DFT results

crystal  case  theory  remark  result
bare TiN(100)  B atom (in B2H5; bonded to 4 H and B) of the adsorbed product of the step B2H6 → H* + B2H5* (B2H6 dissociates at its B-H bond), coverage 0.86 per nm²  RPBE ΔSCF on r2SCAN+rVV10 geometries  its lab check passed, but had no case like this; the product may have lower forms  B 1s binding energy (referenced to the Fermi level, calibrated to one measured line) 189.98 eV
hydroxylated monoclinic HfO2(001), with 7.6 bridging OH per nm²  B atom (bonded to 3 F, and to O of the surface) of intact adsorbed BF3, coverage 0.95 per nm²  r2SCAN ΔSCF on r2SCAN+rVV10 geometries  its lab check passed, but had no case like this  B 1s BE (vs. E_vac of the adsorbate-free surface, one-point calibration to experiment) 199.28 eV
bare Al(111)  B atom (in BH2; bonded to 2 H, and to 3 Al of the surface) of the adsorbed product of the step BH3 → BH2* + H*, coverage 0.91 per nm²  PBEsol ΔSCF on r2SCAN+rVV10 geometries  its lab check passed, but had no case like this; the product may have lower forms  B 1s binding energy (referenced to the Fermi level, calibrated to one measured line) 187.81 eV
bare Co(0001) slab  B atom (bonded to 3 Cl, and to 3 Co of the surface) of intact adsorbed BCl3, surface coverage 1.19 nm⁻²  RPBE ΔSCF on r2SCAN+rVV10 geometries  its lab check passed, but had no case like this; at best metastable, as a reacted form is lower  B 1s binding energy (referenced to the Fermi level, calibrated to one measured line) 191.81 eV
(2×2) phase of fcc-site O on Ir(111) at 1/4 ML coverage  B atom (bonded to 3 C, and to O of the surface) of intact adsorbed BMe3, surface coverage 0.98 nm⁻²  PBEsol ΔSCF on r2SCAN+rVV10 geometries  its lab check passed, but had no case like this  B 1s binding energy (referenced to the Fermi level, calibrated to one measured line) 187.81 eV
Si(001) with an overlayer of Si4O5N2  added B atom (bonded to 1 O at 1.37 Å and 2 N at 1.46 to 1.51 Å; 4.0 Å into the amorphous Si4O5N2 from the interface) at a Si dangling bond (backed by two N and one O) with B in place of the Si (charge 0; 4.0 Å into the amorphous Si4O5N2 from the interface) in a stack  r2SCAN ΔSCF on HSE06 geometries  atoms' shifts narrowly missed their lab check; one small model of the interface; a final state kept from drawing electrons into an empty level  B 1s peak position in binding energy (zero at the Si VBM, one-point experimental calibration) 192.38 eV
bare MgO(100)  B atom (bonded to 3 F, and to O of the surface) of intact adsorbed BF3, coverage 0.71 per nm²  HSE06 ΔSCF on r2SCAN+rVV10 geometries  its lab check passed, but had no case like this  B 1s BE (vs. E_vac of the adsorbate-free surface, one-point calibration to experiment) 198.59 eV
SiO2 film on Si3N4  added B atom (bonded to 3 N at 1.46 to 1.50 Å; 6.6 Å into the amorphous Si3N4 from the interface) at a Si dangling bond (backed by three N) with B in place of the Si (charge -2; 6.6 Å into the amorphous Si3N4 from the interface) in a stack  PBEsol ΔSCF on HSE06 geometries  atoms' shifts narrowly missed their lab check; one small model of the interface; its carriers may lie in a trap of the stack's own  B 1s core level to amorphous Si3N4 VBM energy separation (calibrated to one measured peak) 189.80 eV